Simulation summary

r2SCAN+rVV10 run on rocksalt-structured ZnO with 25% of its cation sites taken by Li and 25% by Sc, stress-free, one quasi-random Zn24Li12Sc12O48 cell (remark: this method missed its lab check) finished: total energy difference with respect to the wurtzite phase = -134.7 meV per formula unit
r2SCAN run on boron-doped zinc blende AlN, 8.33 at.% on the cation sublattice, stress-free, one quasi-random Al44B4N48 cell (remark: not checked against measurements) finished: total energy difference with respect to the wurtzite phase = 55.3 meV per formula unit
PBEsol run on Zn-doped AlN in the planar-constrained layered hexagonal phase (18.8% cation substitution, compensating vacancies at 6.25% of N sites), stress-free, one quasi-random Al39Zn9N45 cell (remark: not checked against measurements) finished: total energy difference with respect to the wurtzite phase = 145.9 meV per formula unit
PBEsol run on GaN:Mg,Zr (4.17 and 4.17 cat%, respectively), layered hexagonal structure with the layers fixed flat, stress-free, one quasi-random Ga44Mg2Zr2N48 cell (remark: not checked against measurements) finished: total energy difference with respect to the wurtzite phase = 393.5 meV per formula unit